DD-PBE0 on HSE06 geometries predicts that the complex formed by a fluorine-for-oxygen substitution and a fluorine-for-oxygen substitution (F<sub>O</sub>–F<sub>O</sub>) in α-Al<sub>2</sub>O<sub>3</sub> (space group R-3c, rhombohedral) (charge -1, spin 1/2, about C1 symmetry, nucleus: Al with 5 O at 1.84 to 2.06 Å, 2.61 Å from the atom with the most spin) (remark: this charge is never the stable one; the isotropic part lacks core polarization) has a ²⁷Al Fermi contact coupling A<sub>iso</sub> of 551 MHz and a ²⁷Al anisotropic hyperfine constant b (A∥ = a + 2b) of 22.3 MHz. HSE06 predicts that the complex formed by a zirconium-for-aluminum substitution and a nitrogen monovacancy (Zr<sub>Al</sub>–V<sub>N</sub>) in AlN (aluminum nitride) (charge 0, spin 1, about Cs symmetry, nucleus: Al with 3 N at 1.90 to 1.92 Å, 2.93 Å from the atom with the most spin, mean of 2 alike) (remark: the isotropic part lacks core polarization) has a ²⁷Al Fermi contact coupling A<sub>iso</sub> of 81.8 MHz and a ²⁷Al anisotropic hyperfine constant b (A∥ = a + 2b) of 7.69 MHz.